[DFT-LDA] a 3-layer stack of WS2 in AbA CaC AbA stacking, sites lettered from the bottom, anions in capitals, in an applied vertical field D/ε0, positive upward, atoms held fixed, steps are vacuum above minus below, without the applied field's own drop (remark: not checked against measurements): electrostatic potential step at -2 V/nm = -3105.2 mV, electrostatic potential step at -1 V/nm = -1552.5 mV, electrostatic potential step at -0.4 V/nm = -621.0 mV, electrostatic potential step at 0 V/nm = 0.0 mV, electrostatic potential step at 0.4 V/nm = 621.0 mV, electrostatic potential step at 1 V/nm = 1552.5 mV
[ωB97M-V//ωB97X-D3(BJ)] gas-phase dissociative ionization e⁻ + HfMeCl → HfMe⁺ + Cl + 2 e⁻ (remark: not checked against measurements; spin-contaminated): thermochemical threshold energy at 0 K = 11.55 eV
[DFT (r2SCAN)] InGaZnO4 (IGZO) [P2/m, monoclinic], nitrogen–lithium complex (NO–LiZn), Ga and Zn ordered in rows, charge +3, C1 symmetry, local vibrational mode: the 3rd highest of 3 found about its light atoms, mainly a stretch of O-Li (remark: its lab check passed, but had no case like this; further local modes may be missing; may lie within the host's longitudinal optical band): isotope shift of the harmonic wavenumber (⁶Li in place of ⁷Li at the defect's Li) = 35.0 cm-1, isotope shift of the harmonic wavenumber (¹⁸O in place of ¹⁶O at an O 1.76 Å from the defect's Li) = -8.0 cm-1
[ωB97M(2)//ωB97M-V] the gas-phase reaction Ir(C5Me5)(C2H4)2 + NH3 → Ir(NH2)(C2H4)2 + C5Me5H (remark: not checked against measurements; the saddle lies below the separated products; the barrier from the reactants' complex may be much higher): activation enthalpy at 298 K (one step, from separated reactants) = 210.2 kJ/mol
[RPBE on rescaled r2SCAN geometries] Cu (copper) [Fm-3m, cubic], freestanding 0.61-nm-diameter nanowire oriented along the [100] direction, 9 atoms in one repeat length (remark: this method missed its lab check on elements' work functions): work function = 4.09 eV
[DFT (r2SCAN)] amorphous In-Ga-Zn oxide (In:Ga:Zn = 1:1:4), O atom (bonded to 1 In and 2 Zn; 3.48 Å from the defect) at an O vacancy (charge 0; the missing O was bonded to 1 In, 1 Ga and 1 Zn; nearest metals Ga at 1.4 Å, In at 1.8 Å, Zn at 2.5 Å, In at 3.5 Å and In at 3.5 Å) (remark: such values missed their lab check; a learned potential made the glass): quadrupole coupling C_Q of ¹⁷O = 3.98 MHz, field-gradient asymmetry η = 0.75
[r2SCAN+rVV10//rev-vdW-DF2] CCCHCHCCC/Ru(0001) (remark: the same calculation in rev-vdW-DF2 missed its lab check): formation energy (against CH4(g) and H2(g)) = 8.96 eV
[HSE06 on r2SCAN+rVV10 geometries] wurtzite AlN with Mg on 16.7% of the cation sites and Hf on 16.7% of the cation sites, (0001) film at +3% biaxial strain, one quasi-random Al32Mg8Hf8N48 cell (remark: this method missed its lab check): theoretical band gap (counting any defect levels) = 3.18 eV